{"formula": "gaseous ZnEt2(OMe2)", "case": "name: (dimethyl ether)diethylzinc", "xc": "B2GP-PLYP-D3(BJ)//ωB97X-D3(BJ)", "remark": "not checked against measurements; more diffuse functions might bind the anion more; the ion is at best metastable; a dipole-bound anion wouldn't show in this basis", "AEA to a weakly bound anionic complex of fragments [eV]": -0.58}
{"formula": "gas-phase reaction cyclo[CH2CH2CH2CH2CHCH] → cyclo[CH2CH2CHCH2CHCH] + H", "xc": "RPBE//PBE0-D3(BJ)", "remark": "not checked against measurements", "ΔrH(298 K) [kJ/mol]": 379.1}
{"formula": "amorphous 3:1:2 indium-gallium-zinc oxide", "case": "H atom (neighbours Zn at 1.63 Å (which has 3 O), Ga at 1.91 Å (4 O), In at 2.33 Å (3 O); nearest O at 2.43 and 2.56 Å) at an O vacancy holding one H (charge -1; as H on metal; the missing O was bonded to 2 In, 1 Ga and 1 Zn; nearest metals Zn at 1.9 Å, Ga at 2.0 Å, In at 2.1 Å, In at 2.4 Å and Ga at 3.4 Å)", "xc": "LAK on r2SCAN geometries", "remark": "such values missed their lab check, which had only other elements; a learned potential made the glass; it may ionize in a larger cell; metals trap two of the electrons, and in HSE06 such forms are almost never as stable as charge +1", "²H NMR quadrupolar coupling parameter C_Q [MHz]": 0.051, "ηQ": 0.70}
{"formula": "hydroxylated m-ZrO2(-111) slab carrying 4.5 bridging OH per nm²", "case": "reaction O-[C4H12NSi]* + Zr(NMe2)4 → O-Zr(NMe2)3* + [C4H12NSi]NMe2* (Zr(NMe2)4 = tetrakis(dimethylamido)zirconium) at a full inhibitor layer of bis(dimethylamino)dimethylsilane (bound by SiMe2(NMe2)2 + H* → SiC4H12N* + C2H7N; 2.3 per nm²), less one molecule per cell,, 1.33 nm² surface unit cell", "xc": "optB88-vdW//r2SCAN+rVV10", "remark": "not checked against measurements; other bonds change too", "reaction energy to the adsorbed products, relative to the separated reactants [eV]": 0.23}
{"formula": "Ir adatom at a close-packed W(110) step", "xc": "transition-state theory on PBEsol with r2SCAN+rVV10's prefactor", "remark": "the same calculation in r2SCAN+rVV10 missed its lab check on barriers", "k_edge per path for hopping along the step foot (T = 25 °C) [s⁻¹]": 2.3, "k_edge per path for hopping along the step foot (T = 100 °C) [s⁻¹]": 580, "k_edge per path for hopping along the step foot (T = 250 °C) [s⁻¹]": 320000, "k_edge per path for hopping along the step foot (T = 400 °C) [s⁻¹]": 1.1e+07}
{"formula": "clean (110) surface of molybdenum", "case": "reaction [C5H13O2Si]* + Mo(PhEt)2 → [C5H13O2Si]Mo(PhEt)* + PhEt (Mo(PhEt)2 = bis(ethylbenzene)molybdenum) at a full inhibitor layer of trimethoxy(propyl)silane (bound by Si(nPr)(OMe)3 → SiC5H13O2* + CH2O* + ½ H2; 2.0 per nm²), cell footprint 1.54 nm², gas pressure set to 10 Pa", "xc": "transition-state theory on r2SCAN+rVV10", "remark": "not checked against measurements; from a constrained structure, not a true saddle; with estimated vibrations", "log10 of net reaction events per site per second at 150 °C, disregarding competing reactions": -11.5, "log10 of net reaction events per site per second at 250 °C, disregarding competing reactions": -9.7, "log10 of net reaction events per site per second at 350 °C, disregarding competing reactions": -8.5}
{"formula": "the gas-phase dissociative electron attachment e⁻ + Ni(PF3)3 → Ni(PF3)2 + PF3⁻", "xc": "ωB97M-V//ωB97X-D3(BJ)", "remark": "not checked against measurements", "thermochemical threshold at 0 K [eV]": 1.82}
{"formula": "gas-phase dissociative electron attachment e⁻ + AlCl(NHMe) → Al(NHMe) + Cl⁻", "xc": "B2GP-PLYP-D3(BJ)//ωB97X-D3(BJ)", "remark": "not checked against measurements", "thermochemical threshold at 0 K [eV]": -0.15}